Cs₂AgF₄ [Cmce, #64] / BLYP / spin moment of silver 0.51 μ_B